Calculated properties

crystal, space group, method, remark, result, experiment
Li1 N1 Sn1, P3m1, vdW-DF-cx, -, atomic volume 15.0 Å^3/atom, -
In2 S1, P-3m1, r2SCAN+rVV10, -, ρ 5.85 g/cm3; energy above the lowest-energy combination of other phases 83 meV atom⁻¹; cohesive energy of the solid 3.18 eV atom⁻¹; density of states at the Fermi energy 0.29 per eV per atom, In2 S1 (phase not stated): density 5.87 g/cm³
RhBO3, R-3c, r2SCAN+rVV10, -, ρ 6.01 g/cm3; energy above the lowest-energy combination of other phases -40 meV atom⁻¹; cohesive energy of the solid 5.94 eV atom⁻¹, -
F7 Ta1 Xe1, P1, r2SCAN+D4, -, atomic volume 18.0 Å^3/atom, -
Br1 Fe1 Se1, Pmn21, r2SCAN+rVV10, -, calculated E_gap 0.80 eV, -
Eu2OsH6, Fm-3m, r2SCAN, -, calculated E_gap 0.32 eV, -
Cu1 F5 Na3, C2/c, r2SCAN, -, ρ 3.33 g/cm3; energy above the lowest-energy combination of other phases 88 meV atom⁻¹; cohesive energy of the solid 3.80 eV atom⁻¹, -
Br3 Cs1 Sn1, R3c, r2SCAN, -, magnetic moment per atom 0.00 μB per atom, -
Al4 Ga2 O9, P-3c1, r2SCAN, -, atomic volume 8.9 Å^3/atom, -
Fe2 Li2 Se3 Te1, C2, a study of an altermagnet's splitting in HSE06 (with r2SCAN's k-mesh correction), from a coarse k-mesh, HSE06-calculated average altermagnetic (AM) splitting of opposite-spin bands 0.130 eV, -
Cu1 Ni3, R-3m, r2SCAN, -, magnetic moment per atom 0.44 μB per atom, -
GdZnTl, P63/mmc, r2SCAN, -, calculated E_gap 0.00 eV, -
infinite-layer SrCuO2, P4/mmm, HSE06, -, calculated E_gap 2.16 eV, SrCuO2 (phase not stated): optical gap 1.8 eV
K1 Te4 Th1 Y1, P21/m, r2SCAN+rVV10, -, magnetic moment per atom 0.00 μB per atom, -
Co1 Li2 O4 V1, Pc, r2SCAN+rVV10, -, atomic volume 10.7 Å^3/atom, -
Na4 Se4 Si1, P-421c, HSE06, -, calculated E_gap 3.04 eV, -